Computed values

Calculations on the (110) surface of half-Heusler ZrNiSn [F-43m] with r2SCAN+rVV10 yield a semilocal ionization energy of 4.57 eV and an electron affinity at the semilocal level of 3.95 eV.
With r2SCAN+rVV10, we obtain for the (101) face of LaCrO3 (lanthanum chromium oxide) [Pnma] a semilocal ionization energy of 2.95 eV and an electron affinity at the semilocal level of 0.49 eV.
Calculations on the (110) face of HgBeTe2 (mercury beryllium telluride) [I-42d] (against: CdTe) with r2SCAN+rVV10 yield a semilocal ionization energy of 5.19 eV and an electron affinity at the semilocal level of 3.80 eV.
With r2SCAN+D3, we obtain for the (0001) surface of LiBC [P63/mmc] a semilocal ionization energy of 1.60 eV and an electron affinity at the semilocal level of 0.51 eV.
With r2SCAN+rVV10, we obtain for the half-Heusler YPdSb (110) surface a semilocal ionization energy of 3.70 eV and an electron affinity at the semilocal level of 3.42 eV.
With DFT-r2SCAN, we obtain for the spinel ZnGa2O4 (100) surface a semilocal ionization energy of 6.84 eV and an electron affinity at the semilocal level of 3.60 eV.
With DFT-r2SCAN, we obtain for the SrAlSiN3 (100) surface [P21] (atoms: as cut) a semilocal ionization energy of 4.34 eV and an electron affinity at the semilocal level of 0.44 eV.
With r2SCAN+rVV10, we obtain for the beta-ZnC2O4 (001) surface a semilocal ionization energy of 7.83 eV and an electron affinity at the semilocal level of 4.16 eV.
With DFT-r2SCAN, we obtain for the (110) face of Cu2CdO4 (copper cadmium oxide) [I41/a] a semilocal ionization energy of 6.66 eV and an electron affinity at the semilocal level of 6.08 eV.
With DFT-r2SCAN, we obtain for the (010) surface of MgAl2SiN4 [Pmn21] (remark: about 0.6 eV less on a face of like energy) a semilocal ionization energy of 5.92 eV and an electron affinity at the semilocal level of 1.01 eV.
With r2SCAN+rVV10, we obtain for the (010) surface of Mg2CdS3 [Fdd2] (atoms: as cut) a semilocal ionization energy of 5.65 eV and an electron affinity at the semilocal level of 2.58 eV.
Calculations on the (110) face of Bi2O2(SO4) [C2/c] (atoms: as cut) with r2SCAN+rVV10 yield a semilocal ionization energy of 5.17 eV and an electron affinity at the semilocal level of 1.86 eV.
Calculations on the Ga4SnSb2Te (110) surface [P-42m] with r2SCAN+rVV10 yield a semilocal ionization energy of 4.51 eV and an electron affinity at the semilocal level of 4.44 eV.
Calculations on the (010) surface of MgCd3S4 [Pmn21] with r2SCAN+rVV10 yield a semilocal ionization energy of 6.58 eV and an electron affinity at the semilocal level of 4.33 eV.
With r2SCAN+rVV10, we obtain for the beta-K2SO4-type Ba2SiO4 (010) surface a semilocal ionization energy of 5.65 eV and an electron affinity at the semilocal level of 0.24 eV.
With r2SCAN+rVV10, we obtain for the half-Heusler ScPtSb (110) surface [F-43m] (atoms: as cut, against: CdTe) a semilocal ionization energy of 4.27 eV and an electron affinity at the semilocal level of 3.52 eV.